ωB97M-V on a saddle from the learned potential OrbMol-v2 run on ligand-exchange channel of the gas-phase IrH(CO)4 + SiH3N(CH3)2 reaction leading to Ir(N(CH3)2)(CO)4 + SiH4 (remark: not checked against measurements; DFT didn't confirm this saddle) finished: electronic energy change from the separated reactants to the transition structure on the singlet potential energy surface = 255.0 kJ mol⁻¹
PW6B95-D3(BJ) on a saddle from the learned potential OrbMol-v2 run on gas-phase oxidative addition NbHCp2 + HI → NbH2Cp2I (remark: not checked against measurements; DFT didn't confirm this saddle) finished: E(TS) − E(separated reactants), triplet path = 92.8 kJ mol⁻¹
r2SCAN-D4 on a saddle from the learned potential OrbMol-v2 run on gas-phase addition MoO2(acac)2 + NH3 → Mo(NH2O)(acac)2(OH), acac: acetylacetonate (remark: not checked against measurements; DFT didn't confirm this saddle) finished: transition-state energy without ZPE or thermal corrections vs. the free reactants (singlet route, step 2 of 2) = 285.4 kJ mol⁻¹
r2SCAN-D4 on a saddle from the learned potential OrbMol-v2 run on the gas-phase ligand exchange Al(C2H5)F2 + Zn(C2H5)2 → Al(C2H5)2F + Zn(C2H5)F (remark: not checked against measurements; DFT didn't confirm this saddle) finished: transition-state energy without ZPE or thermal corrections vs. the free reactants (singlet route, step 1 of 2) = -20.1 kJ mol⁻¹